Ta substituting for W at the (114)[1-10] symmetric tilt grain boundary in C11b WSi2, substituting for W 1.1 Å from the boundary plane, one solute atom per 0.82 nm² / DFT (r2SCAN) (remark: not checked against measurements) / segregation energy from a substitutional site in bulk WSi2 (negative if bound) 0.05 eV
Mn substituting for Si at the coincidence interface of tetragonal WSi2(110) with Ti-terminated TiN(111), most compressed Si site substituted (one solute per 0.71 nm²), 4:9 commensurate cells, misorientation 0.2°, TiN strains 1.2% and 0.4% / DFT (r2SCAN) (remark: not checked against measurements; an idealized interface, with no sites tried inside the TiN) / segregation energy from a substitutional site in bulk WSi2 (negative if bound) 0.23 eV